Computed values

| compound | system | theory | remark | C 1s core ionization energy (relative to the vacuum level of the surface with no adsorbate, calibrated using one experimental peak) [eV] |
|---|---|---|---|---|
| α-cristobalite SiO2(101) with 4.9 single silanols per nm² | C atom (in C10H10LaO3; bonded to H and 2 C; C-C 1.38 to 1.49 Å) of the adsorbed product of the step O-La(C5H5)2* + O3 → O-La(C5H5)(C5H5O3)* (earlier: LaCp3 binds at O-H and loses Cp as CpH), coverage 0.61 per nm² | PBEsol ΔSCF on r2SCAN+rVV10 geometries | its lab check passed, but had no case like this; the product may have lower forms; less sure, as electrons probably drifted into a level that the hole pulls down | 288.73 |
| hydroxyl-terminated monoclinic HfO2 (-111) (terminal OH: 2.3 nm⁻², bridging OH: 2.3 nm⁻², H2O: 2.3 nm⁻²) | C atom (in C4H10AlO; bonded to 3 H and C; one of 2 alike) of the adsorbed product of the step O-H* + AlMe2(OiPr) → O-AlMe(OiPr)* + CH4, adsorbed at an areal density of 0.76/nm² | PBEsol ΔSCF on r2SCAN+rVV10 geometries | its lab check passed, but had no case like this; the product may have lower forms | 289.62 |